Simulation summary

orthorhombic Ta2Nb2FePt (#67), (1+1) SL by HSE06 -> volume 16.5 Å³/atom
tetragonal Pd2NiPtSi2 (#115), (1+1) SL by AM05 (remark: doubtful: it includes the strain energy of another functional's geometry) -> ΔE_f -0.74 eV per atom